DFT results

LAK on r2SCAN geometries predicts that an O atom (neighbours Zn at 1.93 Å (which has 5 O), Zn at 2.00 Å (4 O), Zn at 2.03 Å (4 O), In at 2.18 Å (4 O); 3.02 Å from the defect) at an O vacancy (charge +1; the missing O was bonded to 1 In and 2 Zn; nearest metals Zn at 1.9 Å, In at 2.0 Å, Zn at 2.9 Å, Zn at 3.3 Å and Zn at 3.4 Å) in amorphous In-Zn oxide (In:Zn = 1:2) (remark: not checked against measurements; a learned potential made the glass; it may ionize in a larger cell; this form is never the stable one in HSE06) has an oxygen-17 isotropic hyperfine coupling (HFC) of -60.8 MHz, a ¹⁷O hyperfine tensor eigenvalue closest to zero of -48.6 MHz, a ¹⁷O HFC tensor principal value of intermediate magnitude of -48.9 MHz and a principal ¹⁷O HFCC (largest in magnitude) of -85.0 MHz.